Simulation summary

| Compound | Symmetry | Case | Functional | Result |
|---|---|---|---|---|
| CaMgOsH$_{6}$ | F-43m | - | r²SCAN | optical dielectric constant 4.56; frequency of the lowest Γ-point optical mode 141 cm-1; maximum phonon frequency ω$_{max}$ at Γ (with NAC) 2044 cm-1; average polar-mode frequency ⟨ω⟩ 146 cm-1 |
| Mg$_{2}$PtO$_{4}$ | Imma | temperature: 300 | r²SCAN | 4ph scattering rate Γ$_{4ph}$ normalised by the total rate for heat-carrying modes at room temperature (BTE with r2SCAN force constants) 3 %; phonon mean free path at 50% cumulative lattice thermal conductivity at room temperature (BTE, r2SCAN) 147.3 nm |
| NaLaRhH6 | Pmmm | - | PBEsol | total magnetic moment per atom 0.0 μB/atom |
| K$_{2}$Y$_{2}$As$_{2}$O | I4/mmm | - | r²SCAN | formation energy from the elements -1.8 eV/atom |
| BaTe$_{6}$ | P4/mmm | - | r²SCAN+rVV10, for the best-conducting or the mean polarisation | lowest plasmon energy for the electric field along the most conductive direction or averaged over directions 13.49 eV |
| NaTlTe$_{2}$ | P-6m2 | - | r²SCAN+rVV10 | total magnetic moment per atom 0.0 μB/atom |
| Ba$_{3}$Bi$_{2}$ThO$_{9}$ | Cc | non-spin-polarized | r²SCAN | formation energy from the elements -2.5 eV/atom |
| PbZrCl$_{2}$ | P-6m2 | - | optB86b-vdW | cell volume per atom 26 Å^3/atom |